DFT results

Crystal, Symmetry, System, Functional, Result
B6N5P, P-62m, at 6 GPa, rev-vdW-DF2, volume 8.9 Å³/atom
Co5AuSn2, Amm2, -, PET-OMat-S (machine-learned potential), lowest optical phonon at the zone centre (negative if imaginary) 50.96 cm⁻¹